Compound & Symmetry & Functional & Enthalpy of formation [eV atom⁻¹] \\
\hline
Na3Sr2EuBiAs2 & Amm2 & r2SCAN+rVV10 & -0.99 \\